DFT results

When Cu3Au2Zn2 (C2/m) is calculated with DFT (r2SCAN), the bulk modulus is 138 GPa.

When C$_4$H$_{14}$Cl$_2$NO$_8$Sm (P2$_1$, no. 4) is calculated with r2SCAN+rVV10, the bulk modulus is 24 GPa.

We ran r2SCAN+U on inverse spinel nickel cobaltite (Imma, no. 74) and found that its bulk modulus is 212 GPa.

When Pt$_3$ScLa$_2$Si$_4$ (P-4m2, no. 115) is calculated with DFT (r2SCAN), the bulk modulus is 130 GPa.

When NbBaO$_3$ (P6$_3$/mmc, no. 194) is calculated with DFT (r2SCAN), the bulk modulus is 132 GPa.

We ran r2SCAN+rVV10 on V$_2$SeS$_3$ (Pm, no. 6) and found that its bulk modulus is 42 GPa.

When GaInCu$_2$Ni$_2$Ti$_2$ (P-4m2, no. 115) is calculated with DFT (r2SCAN), the bulk modulus is 158 GPa.

When Ni$_2$HfB$_4$ (Immm, no. 71) is calculated with DFT (r2SCAN), the bulk modulus is 250 GPa.

When Pb$_4$Na$_{15}$ (I-43d, no. 220) is calculated with DFT (r2SCAN), the bulk modulus is 15 GPa.

We ran DFT (r2SCAN) on SnBa$_5$Ge$_2$ (I4/mcm, no. 140) and found that its bulk modulus is 26 GPa.

We ran DFT (r2SCAN) on Au$_2$Pt$_5$Mg (I4/mmm, no. 139) and found that its bulk modulus is 203 GPa.

When SrIn2P2 (R-3m) is calculated with r2SCAN+rVV10, the bulk modulus is 59 GPa.

We ran DFT (r2SCAN) on MnFe2Pt (I4/mmm) and found that its bulk modulus is 160 GPa.

We ran DFT (r2SCAN) on Zr$_2$HfSb$_2$ (P4/mbm, no. 127) and found that its bulk modulus is 115 GPa.

We ran r2SCAN+rVV10 on GaTeSe$_2$ (P1, no. 1) and found that its bulk modulus is 18 GPa.

When Ni$_4$LaCa (F-43m, no. 216) is calculated with DFT (r2SCAN), the bulk modulus is 104 GPa.

We ran DFT (r2SCAN) on InNb$_4$B$_2$As (P-6m2, no. 187) and found that its bulk modulus is 167 GPa.

We ran DFT (r2SCAN) on Ca2SnGe (P21/m) and found that its bulk modulus is 46 GPa.

When Ho5Au2Sb (I4/mcm) is calculated with DFT (r2SCAN), the bulk modulus is 73 GPa.

We ran r2SCAN+U on sillenite CoBi$_{12}$O$_{20}$ and found that its bulk modulus is 62 GPa.

We ran DFT (r2SCAN) on Sr2MgZn3Ga4 (P-4m2) and found that its bulk modulus is 55 GPa.

We ran DFT (r2SCAN) on GaNiCoHf (F-43m, no. 216) and found that its bulk modulus is 171 GPa.

We ran DFT (r2SCAN) on AlRh$_4$Ti$_2$Y (R-3m, no. 166) and found that its bulk modulus is 132 GPa.

When Ru$_2$Fe$_3$V$_4$ (P-3m1, no. 164) is calculated with DFT (r2SCAN), the bulk modulus is 198 GPa.